DFT results

free-standing (110) slab of monoclinic (P21/c) Hf0.5Zr0.5O2 with 7 cation layers, Hf/Zr/Hf/Zr plane sequence, bare faces
functional: r2SCAN+rVV10
remark: not checked against measurements
average bond length in cation layer 7 from the surface with the higher vacuum level: 2.072 Å

free-standing (101) slab of polar orthorhombic (Pca21) ZrO2 with 7 cation layers, polar c axis, bare surfaces
functional: r2SCAN+rVV10
remark: not checked against measurements; it may have no barrier to the lower form; only metastable
⟨d_bond⟩ in cation layer 7 from the P+ face: 2.073 Å

a free-standing (100) film of 10 cation layers cut from rutile (P42/mnm) TiO2, bare
functional: r2SCAN+rVV10
remark: not checked against measurements
average bond length in cation layer 7 from the surface with the higher vacuum level: 1.952 Å
average bond length in cation layer 8 from the surface with the higher vacuum level: 1.951 Å
average bond length in cation layer 9 from the surface with the higher vacuum level: 1.938 Å
average bond length in cation layer 10 from the surface with the higher vacuum level: 1.883 Å

a free-standing (101) film of 8 cation layers cut from polar orthorhombic (Pca21) HfO2, polar axis c, at +1.5% biaxial strain, bare
functional: r2SCAN+rVV10
remark: not checked against measurements; it may have no barrier to the lower form; only metastable
⟨d_bond⟩ in cation layer 7 from the P+ face: 2.102 Å
⟨d_bond⟩ in cation layer 8 from the P+ face: 2.048 Å

a free-standing (110) film of 16 cation layers cut from rock salt (Fm-3m) AlN, bare
functional: r2SCAN+rVV10
remark: not checked against measurements
average nearest-neighbour bond length in cation plane 7 counted inwards from the surface (mean of upper and lower faces): 2.015 Å
average nearest-neighbour bond length in cation plane 8 counted inwards from the surface (mean of upper and lower faces): 2.015 Å